Compound, Symmetry, Case, Functional, Result
InGaNSb, R3m, "(11-20) surface, 3.9 Å film", DFT (PBEsol), calculated bandgap 1.46 eV
Si2GeC, P-4m2, -, DFT (r2SCAN), mass density 3.879 g/cc; average nearest-neighbor distance 2.075 angstrom; mean interatomic distance between germanium and its 4 nearest neighbouring atoms 2.298 angstrom; mean interatomic distance between carbon and its 4 nearest neighbouring atoms 2.001 angstrom